When Eu-doped monoclinic ZrO2 (P21/c) with Eu on 6.25% of cation sites and charge-compensating vacancies on 1.56% of O sites (zero pressure, one Zr30Eu2O63 SQS) is calculated with GGA-PBEsol, the mean static dielectric constant at fixed strain is 20.4, the smallest principal static relative permittivity, strain-clamped is 17.2, the intermediate principal value of the clamped static dielectric tensor is 21.0 and the maximum principal value of the clamped static dielectric tensor (constant strain) is 23.0.
When P42/nmc ZrO2 containing 3.12 cation% Sr, compensating O vacancies on 1.56% and further uncompensated O vacancies on 3.12% of the O sites (zero pressure, one Zr31SrO61 SQS) is calculated with LDA (remark: the same calculation in r2SCAN+rVV10 missed its lab check), the mean static dielectric constant at fixed strain is 43.7, the smallest principal static relative permittivity, strain-clamped is 23.0, the intermediate principal value of the clamped static dielectric tensor is 53.7 and the maximum principal value of the clamped static dielectric tensor (constant strain) is 54.3.
We ran LDA on a (110)-stacked superlattice of perovskite-structured SrTiO3 and SrZrO3 (1/3 stacking of cation planes, stress-free, space group P21, pseudocubic axes a ≤ b, single domain, 0 K, fixed strain) (remark: not checked against measurements; the cell is polar, so this may be a frozen ferroelectric's response; omits the quantum motion that keeps real SrTiO3 non-polar) and found that its average static dielectric constant is 37.3, its out-of-plane static dielectric constant is 43.0, its εs along a is 39.9, its total (electronic + ionic) dielectric constant along b is 41.0 and its static relative permittivity along the c axis is 30.9.
We ran r2SCAN+rVV10 on polar orthorhombic (Pca21) Hf0.5Zr0.5O2 with Sr on 6.25% of the cation sites and compensating vacancies on 3.12% of the O sites ((001) film at +2% biaxial strain, one quasi-random Hf15Zr15Sr2O62 cell) (remark: not checked against measurements) and found that its mean static dielectric constant at fixed strain is 25.7, its low-frequency dielectric constant along the growth direction at constant strain is 27.3, its mean optical dielectric constant is 4.76, its εa at fixed strain (static, long axis) is 22.6, its static dielectric tensor component ε22 at constant strain is 27.2 and its static dielectric constant along the polar c axis at fixed strain is 27.3.
We ran GGA-PBEsol on perovskite-type BaZrO3 with 2 In on the Zr sublattice and 1 vacancy on the O sublattice per 8 formula units (lowest-energy configuration found, zero stress, Pmm2, pseudocubic axes a ≤ b ≤ c, single domain at 0 K, clamped strain) (remark: the same calculation in r2SCAN+rVV10 missed its lab check; the cell is polar, so this may be a frozen ferroelectric's response) and found that its average static dielectric constant is 40.9, its εs along a is 37.8, its total (electronic + ionic) dielectric constant along b is 47.5 and its static relative permittivity along the c axis is 37.2.
When P42/nmc tetragonal HfO2 containing 6.25% strontium and 12.5% niobium on the metal sites (zero pressure, one Hf26Nb4Sr2O64 SQS) is calculated with GGA-PBEsol (remark: the same calculation in r2SCAN+rVV10 missed its lab check; the tetragonal cell is distorted, and is tetragonal only on average; linear only in small fields; functionals disagree widely), the mean static dielectric constant at fixed strain is 35.4, the smallest principal static relative permittivity, strain-clamped is 20.1, the intermediate principal value of the clamped static dielectric tensor is 37.1 and the maximum principal value of the clamped static dielectric tensor (constant strain) is 48.9.
When tetragonal Hf0.5Zr0.5O2 (P42/nmc) doped with carbon on 1.56% of the anion sites, charge-balanced by oxygen vacancies on 1.56% of the O sites (zero pressure, one Hf16Zr16CO62 SQS) is calculated with LDA (remark: the same calculation in r2SCAN+rVV10 missed its lab check; the cell is held, and may deform if free), the mean static dielectric constant at fixed strain is 45.9, the smallest principal static relative permittivity, strain-clamped is 20.4, the intermediate principal value of the clamped static dielectric tensor is 56.1 and the maximum principal value of the clamped static dielectric tensor (constant strain) is 61.3.
When a cell of 16 BaO formula units in the NaCl structure with 4 Ca substituting for Ba (one stress-free quasi-random supercell, space group: P1, pseudocubic axes: a ≤ b ≤ c, single domain, temperature: 0 K, strain: fixed) is calculated with LDA (remark: the same calculation in r2SCAN+rVV10 missed its lab check; the cell is polar, so this may be a frozen ferroelectric's response), the average static dielectric constant is 35.5, the εs along a is 48.7, the total (electronic + ionic) dielectric constant along b is 34.2 and the static relative permittivity along the c axis is 23.6.
When Na-doped monoclinic HfO2 (P21/c) with Na on 6.25% of cation sites and charge-compensating vacancies on 4.69% of O sites (zero pressure, one Hf30Na2O61 SQS) is calculated with r²SCAN, the mean static dielectric constant at fixed strain is 16.8, the smallest principal static relative permittivity, strain-clamped is 14.6, the intermediate principal value of the clamped static dielectric tensor is 17.7 and the maximum principal value of the clamped static dielectric tensor (constant strain) is 18.3.
We ran r2SCAN+rVV10 with PBEsol's Born charges and ε∞ on Ce-doped BaZrO3 perovskite (1 Ce replacing Zr per 8 f.u.) (T = 0 K, single domain, constant-strain conditions, stress-free R-3 geometry, pseudo-cubic c ≥ b ≥ a) (remark: this method missed its lab check) and found that its average static dielectric constant is 47.8, its εs along a is 47.8, its total (electronic + ionic) dielectric constant along b is 47.8 and its static relative permittivity along the c axis is 47.8.
We ran r2SCAN+rVV10 on P42/nmc tetragonal Hf0.5Zr0.5O2 containing 6.25% tin on the metal sites (εxx = εyy = -2% referred to the polar phase's (111) plane, this phase's own lowest-energy orientation, one SQS realization, Hf15Zr15Sn2O64) (remark: this method missed its lab check; the tetragonal cell is distorted, and is tetragonal only on average) and found that its mean static dielectric constant at fixed strain is 31.5, its static permittivity normal to the film at fixed strain, with its fourfold axis at about 55° to the film's normal is 34.3, its smallest principal static relative permittivity, strain-clamped is 16.5, its intermediate principal value of the clamped static dielectric tensor is 34.4 and its maximum principal value of the clamped static dielectric tensor (constant strain) is 43.7.
When P42/nmc tetragonal HfO2 containing 6.25% calcium and 6.25% tungsten on the metal sites (zero pressure, one Hf28Ca2W2O64 SQS) is calculated with HSE (remark: the same calculation in r2SCAN+rVV10 missed its lab check; the tetragonal cell is distorted, and is tetragonal only on average; linear only in small fields; functionals disagree widely), the mean static dielectric constant at fixed strain is 49.6, the smallest principal static relative permittivity, strain-clamped is 20.2, the intermediate principal value of the clamped static dielectric tensor is 43.8 and the maximum principal value of the clamped static dielectric tensor (constant strain) is 85.0.
When polar orthorhombic (Pca21) HfO2 with Y on 12.5% of the cation sites and compensating vacancies on 3.12% of the O sites ((111) film, -2% biaxial strain, one Hf28Y4O62 SQS) is calculated with r2SCAN+rVV10 (remark: not checked against measurements), the mean static dielectric constant at fixed strain is 20.8, the low-frequency dielectric constant along the growth direction at constant strain is 21.7, the mean optical dielectric constant is 4.60, the εa at fixed strain (static, long axis) is 18.5, the static dielectric tensor component ε22 at constant strain is 21.4 and the static dielectric constant along the polar c axis at fixed strain is 22.4.
When a (101) superlattice of rutile TiO2 and SiO2 (3 and 1 cation planes in turn, stress-free, space group P21/c, the ideal rutile cell's axes, single domain at 0 K and fixed strain) is calculated with GGA-PBEsol (remark: the same calculation in r2SCAN+rVV10 missed its lab check; undoped rutile TiO2 comes out much too soft), the average static dielectric constant is 124, the out-of-plane static dielectric constant is 98.6, the εs along a is 117, the total (electronic + ionic) dielectric constant along b is 149 and the static relative permittivity along the c axis is 107.
When perovskite-type BaTiO3 with 1 Zn on the Ti sublattice and 1 vacancy on the O sublattice per 8 formula units (stress-free monoclinic cell (Cm), most stable ordering examined, a ≤ b ≤ c in pseudocubic notation, constant-strain values for one domain at 0 K) is calculated with GGA-PBEsol (remark: the same calculation in r2SCAN+rVV10 missed its lab check; the cell is polar, so this may be a frozen ferroelectric's response), the average static dielectric constant is 78.7, the εs along a is 98.9, the total (electronic + ionic) dielectric constant along b is 98.9 and the static relative permittivity along the c axis is 38.3.
We ran GGA-PBEsol on Si/Ce co-substituted Pca2₁ Hf0.5Zr0.5O2 (Si on 6.25% of cation sites, Ce on 6.25% of cation sites) (zero pressure, one Hf14Zr14Si2Ce2O64 SQS) and found that its mean static dielectric constant at fixed strain is 27.8, its εa at fixed strain (static, long axis) is 21.6, its static dielectric tensor component ε22 at constant strain is 28.6 and its static dielectric constant along the polar c axis at fixed strain is 33.3.